Calculations on titanium aluminium carbide 312 MAX phase with r2SCAN yield an elastic tensor component C44 of 128 GPa. With SCAN, we obtain for orthorhombic lithium metagallate in Pna21, No. 33 an elastic tensor component C44 of 52.7 GPa and an elastic tensor component C66 of 54.8 GPa. Calculations on chalcopyrite zinc silicon diphosphide in I-42d, No. 122 with r2SCAN yield an elastic tensor component C44 of 78.5 GPa and an elastic tensor component C66 of 75.7 GPa. With r2SCAN, we obtain for eulytine-type bismuth orthogermanate an elastic tensor component C44 of 44.7 GPa and an elastic tensor component C66 of 44.7 GPa. As measured, it has a C44 of 43.6 GPa (single crystal, 298 K). Calculations on colquiriite lithium calcium aluminium fluoride with SCAN yield an elastic tensor component C44 of 55.5 GPa and an elastic tensor component C66 of 41.2 GPa. Calculations on chalcopyrite copper gallium ditelluride in I-42d, No. 122 with r2SCAN yield an elastic tensor component C44 of 37.3 GPa and an elastic tensor component C66 of 37.9 GPa. Calculations on chromium germanium carbide MAX phase in P63/mmc, No. 194 with r2SCAN yield an elastic tensor component C44 of 96.7 GPa and an elastic tensor component C66 of 66.5 GPa.